Simulation summary

decomposition of surface-bound CH3CH2I to surface-bound CH2CH2I and H on Mo(110) with 1.8 coadsorbed CH2CHCHCH2 per nm², 1.12 nm² cell; RPBE//rev-vdW-DF2 (remark: the layer has a lower arrangement that the search missed; the clean surface's value is doubtful; the saddle is mainly another motion than the bond's breaking; further bonds break past the saddle); difference in gas-referenced transition-state energy between the covered and clean surfaces (covered − clean): 0.32 eV